DFT results

BaAg2Sn (space group R-3m) by SevenNet-0 (machine-learned potential) (remark: without LO-TO splitting) -> highest phonon wavenumber at q = 0 (without LO–TO splitting) 101 1/cm
GaAl3N4 (space group P3m1) by DFT (r2SCAN) (remark: without LO-TO splitting) -> highest phonon wavenumber at q = 0 (without LO–TO splitting) 835 1/cm